First-principles data

With PBE, we obtain for the point defect C_{i}[0] in epsilon-Fe2N-type tungsten semicarbide (supercell size: 27 atoms) a density of states within about 0.4 eV of the Fermi level of 0.565 states/eV per atom.

Calculations on the point defect V_{O}[0] in KCaCO3F (P-6m2) (28-atom simulation cell, with respect to the elemental phases) with PBEsol (remark: doubtful: it includes the strain energy of another functional's geometry) yield a formation energy of 4.86 eV.

Calculations on the point defect V_{Cr}[0] in rutile-type chromium dioxide (supercell size: 24 atoms) with vdW-DF2 yield a density of states within about 0.4 eV of the Fermi level of 0.351 states/eV per atom, a spin polarisation near the Fermi level of 90.53 %, a net spin moment of the cell of 10 μB and a largest spin moment on one atom of 1.905 μB.

With PBEsol, we obtain for a sheet of HfZrSe3Te (Pm) (2 layers) a work function of 5.04 eV.